First-principles data

When an O atom (bonded to 2 Ga and 1 Zn; 2.99 Å from the defect) at an O vacancy (charge 0; the missing O was bonded to 3 In and 1 Ga; nearest metals In at 1.6 Å, In at 2.2 Å, In at 2.5 Å, Ga at 2.6 Å and Zn at 3.4 Å) in reduced-density amorphous InGaZnO4 (ρ = 4.75 g cm⁻³) is calculated with r2SCAN (remark: not checked against measurements; a learned potential made the glass; with the core hole its sign may differ), the initial-state O 1s core-level shift (CLS) from the mean O binding energy in the defect-free film is 0.10 eV and the initial-state O 1s core-level binding energy shift relative to the same atom in the defect-free structure is -0.06 eV. When an O atom (bonded to 2 In and 2 Zn; to 2 In and 1 Zn without the defect; 3.67 Å from the defect) at an O vacancy holding one H (charge -1; as H on metal; the missing O was bonded to 1 In, 1 Ga and 1 Zn; nearest metals Ga at 2.1 Å, Zn at 2.3 Å, Zn at 3.1 Å, In at 3.4 Å and Zn at 3.5 Å) in amorphous In-Ga-Zn-O (In:Ga:Zn = 1:3:6) is calculated with r2SCAN (remark: not checked against measurements; a learned potential made the glass; it may ionize in a larger cell; metals trap two of the electrons, and in HSE06 such forms are almost never as stable as charge +1; without the cell's charged background, about 0.2 eV higher per unit of positive charge; with the core hole its sign may differ), the initial-state O 1s core-level shift (CLS) from the mean O binding energy in the defect-free film is -0.58 eV and the initial-state O 1s core-level binding energy shift relative to the same atom in the defect-free structure is -0.14 eV. We ran r2SCAN on an O atom (neighbours Ga at 1.81 Å (which has 4 O), Ga at 1.87 Å (4 O), Ga at 1.91 Å (4 O); 2.42 Å from the defect) at an O vacancy (charge +2; the missing O was bonded to 2 In and 2 Ga; nearest metals Ga at 2.3 Å, In at 2.3 Å, Ga at 2.6 Å, In at 2.6 Å and In at 3.4 Å) in amorphous In-Ga-Zn-O (In:Ga:Zn = 4:2:3) (remark: not checked against measurements; a learned potential made the glass; without the cell's charged background, about 0.2 eV higher per unit of positive charge; with the core hole its sign may differ) and found that its initial-state O 1s core-level shift (CLS) from the mean O binding energy in the defect-free film is 1.12 eV and its initial-state O 1s core-level binding energy shift relative to the same atom in the defect-free structure is 0.77 eV. We ran r2SCAN on an O atom (neighbours Ga at 1.97 Å (which has 4 O), Ga at 2.00 Å (5 O), Ga at 2.03 Å (5 O), Ga at 2.24 Å (5 O)) in amorphous Ga2O3 (a-Ga2O3) (defect-free, quenched sample 2) (remark: not checked against measurements; a learned potential made the glass) and found that its initial-state O 1s core-level shift (CLS) from the mean O binding energy in the defect-free film is 0.60 eV. We ran r2SCAN on an O atom (bonded to 1 In and 2 Ga; 3.53 Å from the defect) at an O vacancy (charge 0; the missing O was bonded to 1 In and 2 Ga; nearest metals Ga at 1.3 Å, Ga at 1.7 Å, In at 2.5 Å, Ga at 3.1 Å and Ga at 3.4 Å) in amorphous In-Ga-Zn-O (In:Ga:Zn = 1:4:1) (remark: not checked against measurements; a learned potential made the glass; with the core hole its sign may differ) and found that its initial-state O 1s core-level shift (CLS) from the mean O binding energy in the defect-free film is 0.28 eV and its initial-state O 1s core-level binding energy shift relative to the same atom in the defect-free structure is 0.14 eV. When an O atom (bonded to 3 In and 1 Zn; 2.89 Å from the defect) at interstitial H (charge -1; as H on metal; nearest metals In at 1.8 Å, In at 2.5 Å, In at 2.9 Å, Zn at 3.3 Å and Zn at 3.5 Å) in amorphous In-Ga-Zn-O (In:Ga:Zn = 4:1:1) is calculated with r2SCAN (remark: not checked against measurements; a learned potential made the glass; usually not the lowest form at this charge; includes a lasting rearrangement of the glass; without the cell's charged background, about 0.2 eV higher per unit of positive charge; with the core hole its sign may differ), the initial-state O 1s core-level shift (CLS) from the mean O binding energy in the defect-free film is 0.17 eV and the initial-state O 1s core-level binding energy shift relative to the same atom in the defect-free structure is 0.00 eV. When an O atom (bonded to 3 In; 2.91 Å from the defect) at an O vacancy (charge +2; the missing O was bonded to 4 In; nearest metals In at 2.2 Å, In at 2.4 Å, In at 2.4 Å, In at 2.7 Å and In at 4.0 Å) in amorphous In2O3 is calculated with r2SCAN (remark: not checked against measurements; a learned potential made the glass; without the cell's charged background, about 0.2 eV higher per unit of positive charge; with the core hole its sign may differ), the initial-state O 1s core-level shift (CLS) from the mean O binding energy in the defect-free film is -0.06 eV and the initial-state O 1s core-level binding energy shift relative to the same atom in the defect-free structure is 0.20 eV. We ran r2SCAN on an O atom (bonded to 1 In and 3 Zn; 2.41 Å from the defect) at interstitial H (charge +1; as a hydroxyl; nearest metals Zn at 2.2 Å, Zn at 2.3 Å, Zn at 2.4 Å, In at 2.8 Å and In at 2.9 Å) in amorphous In-Ga-Zn-O (In:Ga:Zn = 5:1:6) (remark: not checked against measurements; a learned potential made the glass; without the cell's charged background, about 0.2 eV higher per unit of positive charge; with the core hole its sign may differ) and found that its initial-state O 1s core-level shift (CLS) from the mean O binding energy in the defect-free film is -0.10 eV and its initial-state O 1s core-level binding energy shift relative to the same atom in the defect-free structure is 0.33 eV. We ran r2SCAN on an O atom (bonded to 2 In and 2 Zn; 2.89 Å from the defect) at interstitial H (charge -1; as H on metal; nearest metals Zn at 1.6 Å, In at 2.1 Å, Zn at 2.6 Å, Zn at 2.7 Å and Zn at 3.1 Å) in amorphous In-Ga-Zn-O (In:Ga:Zn = 3:1:2) (remark: not checked against measurements; a learned potential made the glass; usually not the lowest form at this charge; without the cell's charged background, about 0.2 eV higher per unit of positive charge; with the core hole its sign may differ) and found that its initial-state O 1s core-level shift (CLS) from the mean O binding energy in the defect-free film is -0.21 eV and its initial-state O 1s core-level binding energy shift relative to the same atom in the defect-free structure is 0.10 eV. When an O atom (bonded to 1 In and 3 Zn; 3.09 Å from the defect) at an O vacancy holding two H (charge +2; as one H on metal and a hydroxyl; the missing O was bonded to 1 In and 3 Zn; nearest metals Zn at 2.0 Å, Zn at 2.0 Å, In at 2.1 Å, Zn at 2.4 Å and Zn at 3.6 Å) in amorphous In-Ga-Zn-O (In:Ga:Zn = 1:1:2) is calculated with r2SCAN (remark: not checked against measurements; a learned potential made the glass; without the cell's charged background, about 0.2 eV higher per unit of positive charge; with the core hole its sign may differ), the initial-state O 1s core-level shift (CLS) from the mean O binding energy in the defect-free film is 0.38 eV and the initial-state O 1s core-level binding energy shift relative to the same atom in the defect-free structure is 0.33 eV. When an O atom (bonded to 2 In and 2 Ga; 3.71 Å from the defect) at an O vacancy holding one H (charge -1; as H on metal; the missing O was bonded to 4 In; nearest metals In at 2.0 Å, In at 2.1 Å, In at 2.2 Å, In at 2.8 Å and Ga at 3.3 Å) in amorphous indium gallium oxide with an atomic In:Ga ratio of 1:2 is calculated with r2SCAN (remark: not checked against measurements; a learned potential made the glass; metals trap two of the electrons, and in HSE06 such forms are almost never as stable as charge +1; without the cell's charged background, about 0.2 eV higher per unit of positive charge; with the core hole its sign may differ), the initial-state O 1s core-level shift (CLS) from the mean O binding energy in the defect-free film is 0.46 eV and the initial-state O 1s core-level binding energy shift relative to the same atom in the defect-free structure is -0.19 eV. We ran r2SCAN on an O atom (bonded to 2 In and 2 Zn; 2.76 Å from the defect) at interstitial H (charge +1; as a hydroxyl; nearest metals Ga at 2.5 Å, Zn at 2.5 Å, Zn at 2.6 Å, Zn at 2.7 Å and In at 2.8 Å) in amorphous In-Ga-Zn oxide (In:Ga:Zn = 1:1:4) (remark: not checked against measurements; a learned potential made the glass; without the cell's charged background, about 0.2 eV higher per unit of positive charge; with the core hole its sign may differ) and found that its initial-state O 1s core-level shift (CLS) from the mean O binding energy in the defect-free film is 0.03 eV and its initial-state O 1s core-level binding energy shift relative to the same atom in the defect-free structure is 0.07 eV. We ran r2SCAN on an O atom (bonded to 2 In and 2 Zn; 3.80 Å from the defect) at an O vacancy holding one H (charge +1; as H on metal; the missing O was bonded to 2 In and 2 Zn; nearest metals Zn at 1.8 Å, Zn at 2.3 Å, In at 2.5 Å, In at 2.6 Å and Zn at 2.8 Å) in amorphous indium zinc oxide with an atomic In:Zn ratio of 1:3 (remark: not checked against measurements; a learned potential made the glass; without the cell's charged background, about 0.2 eV higher per unit of positive charge; with the core hole its sign may differ) and found that its initial-state O 1s core-level shift (CLS) from the mean O binding energy in the defect-free film is -0.10 eV and its initial-state O 1s core-level binding energy shift relative to the same atom in the defect-free structure is -0.01 eV. When an O atom (bonded to 3 In; 2.70 Å from the defect) at an O vacancy holding one H (charge +1; as H on metal; the missing O was bonded to 2 In and 1 Ga; nearest metals In at 2.0 Å, In at 2.1 Å, Ga at 2.8 Å, In at 3.1 Å and Ga at 3.2 Å) in amorphous indium gallium oxide with an atomic In:Ga ratio of 2:1 is calculated with r2SCAN (remark: not checked against measurements; a learned potential made the glass; includes a lasting rearrangement of the glass; without the cell's charged background, about 0.2 eV higher per unit of positive charge; with the core hole its sign may differ), the initial-state O 1s core-level shift (CLS) from the mean O binding energy in the defect-free film is 0.00 eV and the initial-state O 1s core-level binding energy shift relative to the same atom in the defect-free structure is 0.04 eV. We ran r2SCAN on an O atom (bonded to 4 In; 2.99 Å from the defect) (the higher in shift of 2 such) at interstitial H (charge -1; as H on metal; nearest metals In at 2.0 Å, In at 2.0 Å, In at 2.8 Å, In at 2.9 Å and In at 3.0 Å) in amorphous In-Ga-Zn oxide (In:Ga:Zn = 3:1:1) (remark: not checked against measurements; a learned potential made the glass; usually not the lowest form at this charge; includes a lasting rearrangement of the glass; without the cell's charged background, about 0.2 eV higher per unit of positive charge; with the core hole its sign may differ) and found that its initial-state O 1s core-level shift (CLS) from the mean O binding energy in the defect-free film is 0.03 eV and its initial-state O 1s core-level binding energy shift relative to the same atom in the defect-free structure is 0.11 eV. We ran r2SCAN on an O atom (bonded to 2 Ga and 1 Zn; 3.80 Å from the defect) at interstitial H (charge -1; as a hydroxyl; nearest metals Ga at 2.3 Å, Zn at 2.6 Å, Ga at 2.7 Å, Zn at 2.9 Å and Zn at 3.3 Å) in amorphous In-Ga-Zn-O (In:Ga:Zn = 1:3:2) (remark: not checked against measurements; a learned potential made the glass; metals trap two of the electrons, and in HSE06 such forms are almost never as stable as charge +1; without the cell's charged background, about 0.2 eV higher per unit of positive charge; with the core hole its sign may differ) and found that its initial-state O 1s core-level shift (CLS) from the mean O binding energy in the defect-free film is 0.08 eV and its initial-state O 1s core-level binding energy shift relative to the same atom in the defect-free structure is 0.06 eV.